* Al₆MoO₁₂ [R3̄, no. 148]: DFT-LDA (remark: doubtful) harmonic mean of the directional hole effective masses 2.517 m₀